compound	case	theory	remark	vibrational frequency in the harmonic approximation [cm-1]
α-cristobalite SiO2(101) surface with 4.9 single silanol groups per nm²	band of the rock of CH3 bonded to Hf (the lower in wavenumber of 2 such; one mode per cell) at the reacting site after the step O-H* + Hf(MeCp)2Me(OMe) → O-Hf(MeCp)2Me* + MeOH, cell covering 1.6 square nanometres	rev-vdW-DF2	such values missed their lab check in r2SCAN+rVV10; the product may have lower forms	586